{"compound": "ordered Mg0.5Cd0.5BeS2", "space_group": "Pc", "system": "carriers: electrons", "method": "HSE", "electron mass in HSE06, in the lightest direction [mₑ]": 0.26, "electron mass in HSE06, in the heaviest direction [mₑ]": 0.49, "assured density-of-states mass of the electrons in HSE06 [mₑ]": 0.33, "complexity factor of the electrons in HSE06": 1, "assured complexity factor of the electrons in HSE06": 1, "least vertical distance from the electrons' band to the next, near its edge, in HSE06 [eV]": 0.62}
{"compound": "ordered Zn2Be3Ge1.5Si3.5N10", "space_group": "Pm", "system": "carriers: electrons", "method": "HSE", "electron mass in HSE06, in the lightest direction [mₑ]": 0.38, "electron mass in HSE06, in the heaviest direction [mₑ]": 0.65, "density-of-states mass of the electrons in HSE06 [mₑ]": 0.42, "assured density-of-states mass of the electrons in HSE06 [mₑ]": 0.42, "complexity factor of the electrons in HSE06": 0.9, "assured complexity factor of the electrons in HSE06": 0.9}
{"compound": "scandium gallium oxide Sc2Ga4O9", "space_group": "C2/m", "system": "carriers: electrons", "method": "HSE", "electron mass in HSE06, in the lightest direction [mₑ]": 0.34, "electron mass in HSE06, in the heaviest direction [mₑ]": 0.74, "assured density-of-states mass of the electrons in HSE06 [mₑ]": 0.41, "complexity factor of the electrons in HSE06": 1, "assured complexity factor of the electrons in HSE06": 1, "least vertical distance from the electrons' band to the next, near its edge, in HSE06 [eV]": 0.62}
{"compound": "SrSi4O9", "space_group": "P21", "system": "carriers: electrons", "method": "HSE", "electron mass in HSE06, in the lightest direction [mₑ]": 0.48, "electron mass in HSE06, in the heaviest direction [mₑ]": 0.51, "assured density-of-states mass of the electrons in HSE06 [mₑ]": 0.49, "complexity factor of the electrons in HSE06": 1, "assured complexity factor of the electrons in HSE06": 1, "least vertical distance from the electrons' band to the next, near its edge, in HSE06 [eV]": 1.4}